[r2SCAN+rVV10] tBuCOOH adsorbed on amorphous HfO2 with 6.7 OH per nm², 0.84 intact molecules per nm² (remark: one small patch, and a learned potential made the glass; at best metastable, as a reacted form is lower in r2SCAN+rVV10): total Bader charge summed over the adsorbate atoms, net of nuclear charge = -0.03 e, adsorption-induced vacuum level shift = -0.27 eV
[LAK on r2SCAN geometries] amorphous In-Ga-Zn oxide (In:Ga:Zn = 1:1:2), O atom (bonded to 2 In and 1 Ga; 3.51 Å from the defect) at interstitial H (charge +1; as a hydroxyl; nearest metals Ga at 2.4 Å, Zn at 2.5 Å, Ga at 3.2 Å, In at 3.3 Å and In at 3.6 Å) (remark: such values missed their lab check; a learned potential made the glass): nuclear quadrupole coupling constant C_Q of ¹⁷O = 5.56 MHz
[rev-vdW-DF2//r2SCAN+rVV10] Zr(NEtMe)4 adsorbed on hydroxylated anatase TiO2(001), with 4.7 terminal OH per nm², coverage 0.39 per nm², reacted: ZrC12H34N4 (with H2 from the surface, on O) (remark: not checked against measurements; the real surface's reconstruction is left out; other products may be lower): reactive adsorption energy from the gas (negative if exothermic) = -2.97 eV
[r2SCAN] a-Ga2O3, O atom (bonded to 3 Ga; 3.45 Å from the defect) at an O vacancy holding one H (charge +1; as H on metal; the missing O was bonded to 3 Ga; nearest metals Ga at 1.9 Å, Ga at 2.2 Å, Ga at 2.3 Å, Ga at 3.3 Å and Ga at 3.7 Å) (remark: such values missed their lab check; a learned potential made the glass): nuclear quadrupole coupling constant C_Q of ¹⁷O = 6.44 MHz, quadrupolar asymmetry = 0.14
[HSE06 on r2SCAN geometries] a-InGaZnO4, Zn atom (neighbours O at 1.93, 1.97, 2.13 and 2.26 Å; nearest metal Ga at 2.73 Å; 1.88 Å from the defect) at an O vacancy (charge +1; the missing O was bonded to 1 In, 1 Ga and 1 Zn; nearest metals Zn at 1.9 Å, Ga at 2.0 Å, In at 2.6 Å, Ga at 2.6 Å and In at 2.9 Å) (remark: a learned potential made the glass; it may ionize in a larger cell; this form is never the stable one in HSE06): l = 0 component of the spin population in the atom's PAW augmentation sphere = 0.020 electrons, p-electron spin moment of the atom within its PAW sphere = 0.028 electrons, d spin density integrated over the atom's PAW sphere = 0.015 electrons
[HSE06] β-trisilicon tetranitride, Al-for-Si substitution (remark: not checked against measurements): emission FWHM at 300 K for electron capture in charge state 0 = 0.68 eV
[harmonic transition-state theory on optB88-vdW//rev-vdW-DF2] reaction Ni(dmap)* → Ni* + dmap* on Si-terminated NiSi2(111), dmap: 1-dimethylamino-2-propoxide (remark: the same calculation in rev-vdW-DF2 missed its lab check on barriers; no saddle was found on the path): log10 k_fwd (s⁻¹) at 200 °C = 8.7, log10 k_fwd (s⁻¹) at 300 °C = 9.8, log10 k_fwd (s⁻¹) at 400 °C = 10.6, log10(k_rev/s⁻¹) at 300 °C, per site at unit coverages = 11.4
[transition-state theory on RPBE//r2SCAN+rVV10] (101)-oriented α-cristobalite SiO2 with 4.9 single surface silanol groups per square nanometer, etch step (*O)3SiBr + HF(g) + H2O(g) → (*O)2SiBrF + *OH + H2O(g) (HF breaking the Si-O back bond, with H2O as the proton's relay), computational cell spanning 1.63 nm² in the surface plane (remark: r2SCAN+rVV10 missed its lab check on barriers; the products lie above the transition state): log₁₀[k(25 °C)/s⁻¹] for reaction from the adsorbed complex = -15.1, log₁₀[k(250 °C)/s⁻¹] for reaction from the adsorbed complex = -3.4, log₁₀[k(600 °C)/s⁻¹] for reaction from the adsorbed complex = 2.8